First-principles data

| crystal | case | method | remark | result |
|---|---|---|---|---|
| wurtzite GaN with Lu on 8.33% of the cation sites | (0001) film at 0% biaxial strain, one quasi-random Ga44Lu4N48 cell, uniform polarization reversal through the layered hexagonal structure | HSE06 on r2SCAN+rVV10 geometries | - | computed band-gap energy (at the transition state) 3.11 eV |
| (110)-oriented 180° domain boundary in polar orthorhombic Hf0.5Zr0.5O2, space group Pca2_1 | with the tetragonal pattern reversed and the polar layers in register, cations ordered in planes that alternate along a | HSE06 on r2SCAN+rVV10 geometries | not checked against measurements | computed band-gap energy (of a single domain, on the supercell's k-mesh) 5.75 eV; computed band-gap energy (with the walls, on the supercell's k-mesh) 5.72 eV; E_VBM − E_VBM(single domain) -0.02 eV; Ec − Ec(single domain) -0.06 eV |
| planar-constrained hexagonal h-Al0.67Sc0.33N with 16.7% of the cations replaced by La | pinned to the wurtzite polymorph's (0001) surface mesh, biaxial in-plane strain of +1%, cation disorder from a single Al24Sc16La8N48 SQS | PBEsol | the same calculation in HSE06 missed its lab check | computed band-gap energy (counting any defect levels) 1.13 eV |
| zinc blende GaN doped with 25% Gd on the cation sites | fully relaxed Ga36Gd12N48 supercell, one special quasi-random structure | PBEsol | the same calculation in HSE06 missed its lab check; 4f levels left out | computed band-gap energy (counting any defect levels) 1.56 eV |